crystal & symmetry & case & theory & remark & result \\
\hline
Zr & Fm-3m & Hf substituting for Zr, 1 in 27 & HSE06 & - & density of states within about 0.4 eV of the Fermi level 1.179 states/eV per atom \\
Mn$_{2}$AlGa$_{5}$ & C222 & - & BLYP & doubtful: it includes the strain energy of another functional's geometry & energy of formation 0.11 eV per atom \\
CuSe2Br & P21/c & Te substituting for Se (site 1 of 2), 1 in 16 & r2SCAN+D3(BJ) & - & lattice constant a 7.883 Å; lattice constant b 4.828 Å; lattice constant c 11.88 Å; mean distance from the doped site to its 3 nearest neighbours 2.564 Å; change in volume per atom 0.868 % \\
(001)-oriented NbCo surface & Pnma & 5.0 Å thin film & HISS & doubtful: it includes the strain energy of another functional's geometry & surface energy 2.63 J/m² \\
(010)-oriented In$_{3}$GaP$_{3}$Sb surface & Amm2 & 20.9 Å thin film & HSE06 & - & mean distance to the nearest neighbour 2.501 Å; distance between the film's outermost nuclei 21.01 Å; shortest distance between two atoms 2.362 Å \\
ZrWCoSi2 & I-4m2 & (100) surface, 5.6 Å film & PBEsol & - & mean distance to the nearest neighbour 2.436 Å; distance between the film's outermost nuclei 4.292 Å; shortest distance between two atoms 2.261 Å \\
(100)-oriented KGeNO surface & Pca2$_{1}$ & 8.6 Å thin film & HSE06 & - & surface energy 0.87 J/m² \\
Co$_{2}$Pt$_{3}$Ni & P4/mmm & Fe$_{\mathrm{Co}}$ (site 1 of 3), 6.25% Fe substitution & r2SCAN & - & lattice constant a 2.690 Å; lattice constant c 22.02 Å; mean distance from the doped site to its 12 nearest neighbours 2.661 Å; change in volume per atom 0.150 % \\
Pb2SeO4F2 & C2/c & (110) surface, 8.7 Å film & TM & - & electron affinity 2.24 eV \\
Sc$_{6}$AlN$_{7}$ & C2/m & - & SevenNet-l3i5+D3(BJ) (machine-learned potential) & - & bulk modulus 216 GPa \\
AuBiAs & P2$_{1}$3 & Au$_{\mathrm{Bi}}^{0}$, relative to the pure elements, supercell of 24 atoms & PET-OMAD-S (machine-learned potential) & - & defect formation energy 0.93 eV \\
Al$_{5}$PSb$_{4}$ & R3m & Pb$_{\mathrm{Al}}$ (site 1 of 5), 1 of 20 replaced & r2SCAN+rVV10 & doubtful: the moment doesn't fit the electron count, so bands are partly filled on this k-mesh & calculated gap between filled and empty levels 0.000 eV \\